DFT results

Task: estimate the DFT (r2SCAN) result for MgCa₃S₄ in Cmmm.
Answer: magnetic moment per atom 0.0 μB/atom

Q: What does DFT (r2SCAN) give for Ru₅MnHf₆ in Immm?
A: The magnetic moment per atom is 0.0 μB/atom.

Task: estimate the r²SCAN+D4 result for discandium carbide in R3̄m (remark: the magnetic order is undecided).
Answer: magnetic moment per atom 0.1 μB/atom

Q: What does DFT (r2SCAN) give for indium orthovanadate in P1̄?
A: The magnetic moment per atom is 0.0 μB/atom.